Simulation summary

Within r²SCAN+rVV10, Si(111):H with one H on every top-layer Si atom, after uptake of 2.6 HF per nm² (1.15 nm² slab cell) (remark: a rebuilt layer, which a real surface needn't reach; from a provisional projection) is found to have a pre-modification mean ICOHP of the Si-Si back bonds that survive, at surface Si that becomes bonded to 1 added H of -5.54 eV and a post-modification mean ICOHP of surviving Si-Si back bonds at surface Si bonded to 1 added H of -5.59 eV.